AgCuAl2S4 (I-42m, tetragonal)
functional: DFT-PBEsol
volume per atom: 19.3 Å³ per atom

ZnCd3SSe2Te (Cm, monoclinic)
functional: DFT-PBEsol
electron effective mass: 0.07 mₑ